Calculated properties

We ran DFT-PBEsol on Ba₂LuAsO₆ (Fm-3m) (remark: without LO-TO splitting) and found that its highest Γ-point phonon frequency is 724 cm^-1.

We ran DFT-HSE06 on ZrTiGeS₆ (P3m1) (remark: doubtful: it includes the strain energy of another functional's geometry) and found that its enthalpy of formation is -1.09 eV/atom.

We ran MACE-MPA-0 (machine-learned potential) on Cd₂GeS₄ (I-42m) and found that its mean atomic volume is 26.1 Å³/atom.

We ran DFT-r2SCAN on KHIBr (P63mc) and found that its mean atomic volume is 41.2 Å³/atom.

We ran DFT-PBEsol on VPt (P4/mmm) (+2% biaxial strain in the (001) plane, other dimensions held) and found that its D(E) averaged from about 0.2 eV below to about 0.2 eV above E_F is 0.784 states/eV per atom, its Fermi velocity averaged over the Fermi surface is 4.057 10⁵ m/s, its energy relative to the unstrained structure is 21.68 meV per atom and its average of the two in-plane principal stresses (tension taken as positive) is 11.69 GPa.

We ran BLYP on MoAl3 (Fmmm) and found that its calculated VBM–CBM gap is 0.00 eV. Experimentally, MoAl3 (phase not stated) has a band gap of 0 eV (metallic, no gap).

We ran DFT-PBEsol on MnAlH₆ (R-3) and found that its total magnetic moment per atom is 0.26 μ_B/atom.

When copper germanium telluride (Imm2) (+2% biaxial strain in the (010) plane) is calculated with DFT (LDA), the D(E) averaged from about 0.2 eV below to about 0.2 eV above E_F is 0.217 states/eV per atom.